DFT results

| Crystal | Symmetry | System | Method | Remark | Valence band maximum below the vacuum level [eV] |
|---|---|---|---|---|---|
| PbBr₂ | P3m1 | nanosheet, 2 monolayers | r2SCAN+rVV10 | - | 7.1 |
| GeSi₂ (112̄0) | P3m1 | 3.9 Å thick hydrogen-passivated film | r²SCAN | - | 5.2 |
| MgZnO₂ (010) | C2/m | t_film = 6.0 Å | GGA-PBE | - | 5.0 |
| SnGeSi | Imm2 | (100) surface, 6.2 Å film, hydrogen-capped | GGA-PBEsol | - | 4.6 |
| Li₂BiNbO₆ (112̄0) | R3̄ | t_film = 5.1 Å | vdW-DF-cx | - | 6.7 |
| Hf₄TiSnS₁₂ | P1̄ | nanosheet, 2 monolayers | rev-vdW-DF2 | - | 6.5 |
| FeAsCl (010) | Pmn2₁ | t_film = 17.2 Å | GGA-PBEsol | doubtful | 4.9 |
| Ga3P2As | Cm | (010) surface, 11.7 Å film | LDA | - | 5.4 |